Calculated properties

YAuSi₂ in P2₁/m by DFT-r2SCAN → density of states at the Fermi energy including spin-orbit interaction 0.16 per eV per atom
Pt3Al2 in I4/mmm by DFT-r2SCAN → density of states at the Fermi energy including spin-orbit interaction 0.33 per eV per atom, cohesive energy with SOC 5.40 eV/atom